Computed values

crystal & system & functional & remark & result \\
\hline
(Zn, Mo) co-doped layered hexagonal GaN with 37.5% Zn and 12.5% Mo on the cation sites, layers held flat & zero stress, one Ga$_{24}$Zn$_{18}$Mo$_6$N$_{48}$ special quasirandom structure (SQS) & r2SCAN+rVV10 & an electronic state is unsure & effective coordination number of gallium 3.7; mean bond length at Ga sites 1.951 Å; effective coordination number of zinc 3.6; mean bond length at Zn sites 2.007 Å; effective coordination number of molybdenum 3.7; mean bond length at Mo sites 1.907 Å \\
ZrO$_2$ (polar orthorhombic Pca2₁) doped with Ga on 12.5% of the cation sublattice and charge-balanced by vacancies on 3.12% of O sites & (111) film, 0% biaxial strain, one Zr$_{28}$Ga$_4$O$_{62}$ SQS & r2SCAN+rVV10 & the polar phase is strongly distorted & effective coordination number of gallium 5.1; mean bond length at Ga sites 1.957 Å; effective coordination number of zirconium 6.3; mean bond length at Zr sites 2.130 Å; effective coordination number of oxygen 3.2; mean bond length at O sites 2.106 Å \\
(Ca, Sn) co-doped layered hexagonal GaN with 25% Ca and 25% Sn on the cation sites, layers held flat & zero stress, one Ga$_{24}$Ca$_{12}$Sn$_{12}$N$_{48}$ special quasirandom structure (SQS) & r2SCAN+rVV10 & - & effective coordination number of gallium 3.7; mean bond length at Ga sites 1.995 Å; effective coordination number of calcium 4.7; mean bond length at Ca sites 2.322 Å; effective coordination number of tin 4.4; mean bond length at Sn sites 2.120 Å \\
nonpolar orthorhombic Pbcn polymorph of Hf$_{0.75}$Zr$_{0.25}$O$_2$ at an Ga cation fraction of 6.25% and a compensating O-vacancy site fraction of 1.56% & zero stress, one Hf$_{23}$Zr$_7$Ga$_2$O$_{63}$ special quasirandom structure (SQS) & r2SCAN+rVV10 & - & effective coordination number of gallium 5.3; mean bond length at Ga sites 1.965 Å; effective coordination number of hafnium 5.8; mean bond length at Hf sites 2.078 Å; effective coordination number of zirconium 5.6; mean bond length at Zr sites 2.086 Å \\
wurtzite GaN with Cr on 4.17% of the cation sites & stress-free, one quasi-random Ga46Cr2N48 cell & r2SCAN+rVV10 & - & effective coordination number of gallium 4.0; mean bond length at Ga sites 1.945 Å; effective coordination number of chromium 4.0; mean bond length at Cr sites 1.966 Å; effective coordination number of nitrogen 4.0; mean bond length at N sites 1.945 Å \\
zinc blende GaN with Ca on 25% of the cation sites and Nb on 12.5% of the cation sites & stress-free, one quasi-random Ga30Ca12Nb6N48 cell & r2SCAN+rVV10 & - & effective coordination number of gallium 3.8; mean bond length at Ga sites 1.959 Å; effective coordination number of niobium 3.8; mean bond length at Nb sites 1.947 Å; effective coordination number of calcium 3.9; mean bond length at Ca sites 2.296 Å \\